DFT results

With LC-ωPBE + transition-state theory with a kT/h prefactor, we obtain for an As dangling bond with one As, one Ga and one In back-bond near the Al2O3/As-terminated In0.5Ga0.5As(001) interface (1.4 Å into the In0.5Ga0.5As from interface 2, the lower As-terminated (001) face of In0.5Ga0.5As against Al2O3, total charge 0, reaction: among the atoms of As• + H2O, a step that breaks O-H and forms As-H) (remark: one path at one site in one model; a more direct path may be much lower; not checked against measurements) a log10 of the zero-point-corrected reverse rate per second (at 125 °C) of 8.3 and a log10 of the zero-point-corrected reverse rate per second (at 400 °C) of 10.4. Calculations on oxygen vacancy (V_O) close to the interface between amorphous SiO2 and amorphous InGaZnO4 (model 2) (1.2 Å into the amorphous InGaZnO4 from interface 1, total charge 0, reaction: the O vacancy + H2 → 2 H on its cations) with HISS + transition-state theory with a kT/h prefactor (remark: one path at one site in one model; an end point may not be fully relaxed; the products have a lower arrangement; not checked against measurements) yield a log10 of the zero-point-corrected reverse rate per second (at 125 °C) of -1.7 and a log10 of the zero-point-corrected reverse rate per second (at 400 °C) of 4.5.